## Fe₄Y₄B₃C (I4mm, tetragonal)
PBEsol results
remark: doubtful: it relaxed to a cell whose proportions differ from the given one's by over 8%
enthalpy of mixing ΔH_mix from the P4/nmm end members YFeB and YFeC: -3.210 meV/atom
Poisson's ratio (Voigt–Reuss–Hill average): 0.232
polycrystalline longitudinal sound velocity: 4.954 km s⁻¹
transverse acoustic velocity vT in polycrystalline form: 2.925 km s⁻¹
Debye temperature ΘD from the average sound velocity: 389.0 K